DFT results

We ran Boltzmann equation in r2SCAN+rVV10 on cubic Sr₃SbBr₃ in Pm3̄m and found that its relative coherence contribution to the lattice thermal conductivity at 300 K (BTE, r2SCAN) is 7.42 %, its ratio of maximum to minimum directional lattice thermal conductivity at 300 K from the Boltzmann transport equation with the r2SCAN functional is 1.00, its worst-direction phonon thermal conductivity kph at 300 K (Boltzmann transport, r2SCAN) is 1.99 W m⁻¹ K⁻¹, its mean fractional phonon linewidth at T = 300 K from r²SCAN Boltzmann transport calculations is 3.65 % and its r2SCAN BTE lattice thermal conductivity at 300 K, averaged over x, y and z is 1.99 W m⁻¹ K⁻¹.

We ran Boltzmann equation in r2SCAN on orthorhombic Sc₃AlO₆ in Cmc2₁ and found that its relative coherence contribution to the lattice thermal conductivity at 300 K (BTE, r2SCAN) is 17.62 %, its ratio of maximum to minimum directional lattice thermal conductivity at 300 K from the Boltzmann transport equation with the r2SCAN functional is 1.77, its lattice thermal conductivity along the least conductive direction at 300 K (r2SCAN) is 3.19 W m⁻¹ K⁻¹, its mean fractional phonon linewidth at T = 300 K from r²SCAN Boltzmann transport calculations is 2.38 % and its r2SCAN BTE lattice thermal conductivity at 300 K, averaged over x, y and z is 4.49 W m⁻¹ K⁻¹.

When triclinic CaAs₂P in P1̄ is calculated with Boltzmann equation in r2SCAN, the relative coherence contribution to the lattice thermal conductivity at 300 K (BTE, r2SCAN) is 3.15 % and the mean fractional phonon linewidth at T = 300 K from r²SCAN Boltzmann transport calculations is 1.75 %.

We ran Boltzmann equation in r2SCAN+rVV10 on ilmenite-type KSbO₃ and found that its relative coherence contribution to the lattice thermal conductivity at 300 K (BTE, r2SCAN) is 3.01 %, its ratio of maximum to minimum directional lattice thermal conductivity at 300 K from the Boltzmann transport equation with the r2SCAN functional is 2.76, its worst-direction phonon thermal conductivity kph at 300 K (Boltzmann transport, r2SCAN) is 3.10 W m⁻¹ K⁻¹, its mean fractional phonon linewidth at T = 300 K from r²SCAN Boltzmann transport calculations is 1.55 % and its average lattice thermal conductivity at 300 K (r2SCAN+rVV10) is 6.73 W m⁻¹ K⁻¹.

When cubic Ba₆ZrO₈ in Fm3̄m is calculated with Boltzmann equation in r2SCAN, the relative coherence contribution to the lattice thermal conductivity at 300 K (BTE, r2SCAN) is 21.29 %, the ratio of maximum to minimum directional lattice thermal conductivity at 300 K from the Boltzmann transport equation with the r2SCAN functional is 1.00, the worst-direction phonon thermal conductivity kph at 300 K (Boltzmann transport, r2SCAN) is 1.80 W m⁻¹ K⁻¹, the mean fractional phonon linewidth at T = 300 K from r²SCAN Boltzmann transport calculations is 6.32 % and the lattice thermal conductivity (κxx + κyy + κzz)/3 at 300 K in r2SCAN is 1.8 W m⁻¹ K⁻¹.

We ran Boltzmann equation in r2SCAN on CsAsTeO6 in P312 and found that its relative coherence contribution to the lattice thermal conductivity at 300 K (BTE, r2SCAN) is 2.06 %, its ratio of maximum to minimum directional lattice thermal conductivity at 300 K from the Boltzmann transport equation with the r2SCAN functional is 7.12, its worst-direction phonon thermal conductivity kph at 300 K (Boltzmann transport, r2SCAN) is 1.22 W m⁻¹ K⁻¹, its mean fractional phonon linewidth at T = 300 K from r²SCAN Boltzmann transport calculations is 1.11 % and its lattice thermal conductivity (κxx + κyy + κzz)/3 at 300 K in r2SCAN is 6.2 W m⁻¹ K⁻¹.

We ran Boltzmann equation in r2SCAN on tetragonal Zn₂GeSiAs₄ in I4̄ and found that its relative coherence contribution to the lattice thermal conductivity at 300 K (BTE, r2SCAN) is 0.52 %, its ratio of maximum to minimum directional lattice thermal conductivity at 300 K from the Boltzmann transport equation with the r2SCAN functional is 1.01, its worst-direction phonon thermal conductivity kph at 300 K (Boltzmann transport, r2SCAN) is 19.18 W m⁻¹ K⁻¹, its mean fractional phonon linewidth at T = 300 K from r²SCAN Boltzmann transport calculations is 0.54 % and its lattice thermal conductivity (κxx + κyy + κzz)/3 at 300 K in r2SCAN is 19.3 W m⁻¹ K⁻¹.

We ran Boltzmann equation in r2SCAN on wurtzite-derived Zn₂PN₃ and found that its relative coherence contribution to the lattice thermal conductivity at 300 K (BTE, r2SCAN) is 0.64 %, its ratio of maximum to minimum directional lattice thermal conductivity at 300 K from the Boltzmann transport equation with the r2SCAN functional is 1.26, its lattice thermal conductivity along the least conductive direction at 300 K (r2SCAN) is 26.8 W m⁻¹ K⁻¹, its mean fractional phonon linewidth at T = 300 K from r²SCAN Boltzmann transport calculations is 1.06 % and its r2SCAN BTE lattice thermal conductivity at 300 K, averaged over x, y and z is 29.96 W m⁻¹ K⁻¹.

When In4AsP3 in Amm2 is calculated with Boltzmann equation in r2SCAN+rVV10, the relative coherence contribution to the lattice thermal conductivity at 300 K (BTE, r2SCAN) is 0.22 %, the ratio of maximum to minimum directional lattice thermal conductivity at 300 K from the Boltzmann transport equation with the r2SCAN functional is 1.12, the worst-direction phonon thermal conductivity kph at 300 K (Boltzmann transport, r2SCAN) is 32.59 W m⁻¹ K⁻¹, the mean fractional phonon linewidth at T = 300 K from r²SCAN Boltzmann transport calculations is 0.59 % and the r2SCAN BTE lattice thermal conductivity at 300 K, averaged over x, y and z is 33.90 W m⁻¹ K⁻¹.

We ran Boltzmann equation in r2SCAN+rVV10 on monoclinic Cu₂ZnGeTe₂S₂ in C2 and found that its relative coherence contribution to the lattice thermal conductivity at 300 K (BTE, r2SCAN) is 1.16 %, its ratio of maximum to minimum directional lattice thermal conductivity at 300 K from the Boltzmann transport equation with the r2SCAN functional is 1.12, its worst-direction phonon thermal conductivity kph at 300 K (Boltzmann transport, r2SCAN) is 6.43 W m⁻¹ K⁻¹, its mean fractional phonon linewidth at T = 300 K from r²SCAN Boltzmann transport calculations is 1.80 % and its average lattice thermal conductivity at 300 K (r2SCAN+rVV10) is 6.85 W m⁻¹ K⁻¹.

We ran Boltzmann equation in r2SCAN+rVV10 on BeSnSb2 in I-42d and found that its relative coherence contribution to the lattice thermal conductivity at 300 K (BTE, r2SCAN) is 0.43 %, its ratio of maximum to minimum directional lattice thermal conductivity at 300 K from the Boltzmann transport equation with the r2SCAN functional is 1.15, its worst-direction phonon thermal conductivity kph at 300 K (Boltzmann transport, r2SCAN) is 18.27 W m⁻¹ K⁻¹, its mean fractional phonon linewidth at T = 300 K from r²SCAN Boltzmann transport calculations is 0.45 % and its average lattice thermal conductivity at 300 K (r2SCAN+rVV10) is 20.07 W m⁻¹ K⁻¹.

When MgAl₂O₄ spinel in Fd3̄m is calculated with Boltzmann equation in r2SCAN, the relative coherence contribution to the lattice thermal conductivity at 300 K (BTE, r2SCAN) is 3.00 %, the ratio of maximum to minimum directional lattice thermal conductivity at 300 K from the Boltzmann transport equation with the r2SCAN functional is 1.00, the worst-direction phonon thermal conductivity kph at 300 K (Boltzmann transport, r2SCAN) is 35.73 W m⁻¹ K⁻¹, the mean fractional phonon linewidth at T = 300 K from r²SCAN Boltzmann transport calculations is 0.80 %, the r2SCAN BTE lattice thermal conductivity at 300 K, averaged over x, y and z is 35.73 W m⁻¹ K⁻¹ and the average lattice thermal conductivity at 300 K for a grain size of 20 nm (r2SCAN) is 10.5 W m⁻¹ K⁻¹. In experiments on it, the thermal conductivity is 15.1 W/(m K) (spinel, ceramic).